Calculated properties

Pt₃V₂Zn [P4/mmm, tetragonal], under uniaxial strain of +1.5% in the [001] direction, other dimensions fixed; r²SCAN; electronic DOS in a window of about ±0.2 eV centered on the Fermi energy: 0.575 states/eV per atom; E_strained − E_unstrained: 3.369 meV atom⁻¹; uniaxial stress (tension positive): 5.017 GPa
TaRu3Ge2 [P4/mmm]; LDA; electronic DOS in a window of about ±0.2 eV centered on the Fermi energy: 0.576 states/eV per atom
La2YTi [Pmmm]; AM05; electronic DOS in a window of about ±0.2 eV centered on the Fermi energy: 1.429 states/eV per atom; average electron speed at the Fermi level: 2.911 10⁵ m/s
HfMoNiZr [P4mm, tetragonal]; MS-B86bl; electronic DOS in a window of about ±0.2 eV centered on the Fermi energy: 0.845 states/eV per atom; average electron speed at the Fermi level: 3.471 10⁵ m/s
SrPt3Ga2 [P6/mmm]; optB88-vdW; electronic DOS in a window of about ±0.2 eV centered on the Fermi energy: 0.257 states/eV per atom
GaZr₅ [P4/mmm, tetragonal]; PBEsol; electronic DOS in a window of about ±0.2 eV centered on the Fermi energy: 1.099 states/eV per atom; shear modulus (VRH average): 32.08 GPa; polycrystalline Young's modulus (Hill): 87.16 GPa; C11: 153.5 GPa; C12: 57.66 GPa; C13: 94.39 GPa
Ge3C [R-3m]; r²SCAN; electronic DOS in a window of about ±0.2 eV centered on the Fermi energy: 0.073 states/eV per atom
CdMg₂ [C2/c, monoclinic]; HISS; electronic DOS in a window of about ±0.2 eV centered on the Fermi energy: 0.260 states/eV per atom
MnNiO₂ [Cmmm, orthorhombic]; MN15-L (remark: doubtful); electronic DOS in a window of about ±0.2 eV centered on the Fermi energy: 0.407 states/eV per atom; spin polarization near the Fermi level: -34.27 %; largest single-site spin moment (m_max): 4.519 Bohr magnetons
AsCu₃S₄ [P4̄3m, cubic], (001) biaxial strain, ε = +0.8%; r²SCAN; electronic DOS in a window of about ±0.2 eV centered on the Fermi energy: 0.285 states/eV per atom; E_strained − E_unstrained: 0.680 meV atom⁻¹; mean in-plane stress σ_∥ (positive = tensile): 0.702 GPa
AuTa₃Zn₂ [P4/mmm, tetragonal], keeping the Ta₃CuZn₂ lattice; HSE06; electronic DOS in a window of about ±0.2 eV centered on the Fermi energy: 0.346 states/eV per atom
HfMgPt₂Sr [I4̄m2, tetragonal]; optB86b-vdW; electronic DOS in a window of about ±0.2 eV centered on the Fermi energy: 0.623 states/eV per atom